DFT results

formula  space group  case  experiment  functional  remark  work function [eV]
rhombohedral SiTiN2  No. 166  (11-20) slab, thickness t = 8.3 Å  -  PBEsol  -  4.23
NaCl-type aluminium arsenide  -  (001) slab, thickness t = 8.0 Å  -  PBE  -  4.79
rock-salt indium mononitride  No. 225  (110) slab, thickness t = 16.5 Å  -  PBEsol  -  4.49
monoclinic Cu2PdSn  No. 11  (010) slab, thickness t = 8.8 Å  -  PBEsol  -  4.71
B19 WIr  -  (100) slab, thickness t = 6.7 Å  -  PBEsol  -  5.20
hcp Ag  P63/mmc  (11-20) surface, 4.4 Å film  Ag (phase not stated): work function = 4.26 eV (relatively uncertain value, photoemission)  LDA  -  4.69
CaSn  Cmcm  (010) surface, 5.6 Å film  -  PBEsol  -  2.50
Zr2S2SeTe  -  neutral Te on the Se site (Te_Se) in a sheet, 36 atoms per supercell  -  PBE  doubtful  4.93
Mn2Fe2Co  C2/m  (100) surface, 11.5 Å film  -  r2SCAN  -  4.08
C54 TiSi2  Fddd  (001) surface, 8.6 Å film  TiSi2 (Fddd): work function = 4 eV (approximate mid-value of reported values)  PBE  -  3.68
tetragonal NbNiAl2  No. 119  (100) slab, thickness t = 3.8 Å  -  r2SCAN  -  3.98
γ-CuTi-type ZrAg  -  (001) slab, thickness t = 6.5 Å  -  PBEsol  -  4.02
cubic CrFeCoZn  No. 216  (110) slab, thickness t = 8.2 Å  -  LDA  doubtful  4.46
AgO4I  I41/a  (001) surface, 11.7 Å film  -  PBE  doubtful  7.08
Sn3SSe3Te2  -  As substituting for Se (site 3 of 3) in a sheet, 16.7% As  -  LDA  doubtful: the k-mesh, or the interpolation on it, may be too coarse  5.60
B2 RuZr  Pm-3m  (110) surface, 11.4 Å film  -  PBEsol  -  4.24
HfRu  -  (110)-oriented film, roughly 11 angstroms thick  -  PBEsol  -  4.44
cubic Mn3Ge  No. 221  (111) slab, thickness t = 10.4 Å  -  PBEsol  -  4.74
tetragonal TaNbRu2  No. 123  (110) slab, thickness t = 4.3 Å  -  r2SCAN  -  4.41
orthorhombic Ta2NbC3  No. 71  (010) slab, thickness t = 9.0 Å  -  PBE  -  3.53
Al2CoCu  P4/mmm  (110) surface, 6.0 Å film  -  PBEsol  -  4.79
3R-MoSSe  No. 160  freestanding sheet, N = 4 layers  -  r2SCAN  doubtful  5.95
monoclinic Sr2LaTaAs4  No. 12  (100) slab, thickness t = 21.4 Å  -  r2SCAN  -  1.62
MnP-type nickel monogermanide  -  (100) slab, thickness t = 8.0 Å  -  PBEsol  -  4.70